Simulation summary

grain-boundary C in bcc Mo (Σ5 (001) twist), interstitial, 2.01 solute atoms per nm²
functional: LAK + Landauer transport
remark: the same calculation in r2SCAN missed its lab check on pure metals' clean boundaries; may not be converged
RA_doped − RA_clean: 0.24 fΩ m²
Sharvin-corrected specific resistance: 1.43 fΩ m²
average reflection probability R: 63.0 %
area-normalized Landauer conductance: 0.4421 ×10¹⁵ S/m²

Si at the Σ3 (111)[1-10] symmetric tilt grain boundary (coherent twin) in fcc Cu, substituting for Cu, 3.01 solute atoms per nm²
functional: LAK + Landauer transport
remark: the same calculation in r2SCAN missed its lab check on pure metals' clean boundaries; the solute hardly binds there; the solute's site lies off the boundary plane; may not be converged
RA_doped − RA_clean: 0.117 fΩ m²
Sharvin-corrected specific resistance: 0.142 fΩ m²
average reflection probability R: 13.7 %
area-normalized Landauer conductance: 0.9625 ×10¹⁵ S/m²

N impurity at the hcp Ru (11-23)[1-100] symmetric tilt GB, interstitial, 1.21 solute atoms per nm²
functional: PBEsol + Landauer transport
remark: the same calculation in r2SCAN missed its lab check on pure metals' clean boundaries; may not be converged
RA_doped − RA_clean: -0.045 fΩ m²
Sharvin-corrected specific resistance: 0.603 fΩ m²
average reflection probability R: 51.1 %
area-normalized Landauer conductance: 0.8468 ×10¹⁵ S/m²